Simulation summary

Compound, System, Method, Remark, "Vacancy-assisted diffusion activation energy measured from the Ta self-diffusion value (difference of migration barriers, less the binding to the vacancy) [eV]"
P atom occupying an Ta site in amorphous Ta₅₀N₃₂O₁₈, mean over sites, r2SCAN meta-GGA, not checked against measurements; a learned potential made the glass; other atoms move most in some hops; some hops differ from the host atom's; only 2 sites gave a value; sites were chosen for an easy hop of the host's atom, 0.67